| formula | symmetry | theory | result |
|---|---|---|---|
| LiTlCo2F8 | #65 | r²SCAN+U | electron density of states mass 0.74 m_e; effective density of conduction states at 300 K 1.6e+19 per cm³; distance to the next conduction band of its spin 0.95 eV; hole mass 44 m_e; hole density of states mass 16 m_e; effective density of valence states at 300 K 1.6e+21 per cm³ |
| Sr2CaAl9 | #166 | DFT (r2SCAN) | width of hyperbolic range 0.00 eV; mean interband ε2 from 800 to 2500 nm 58 |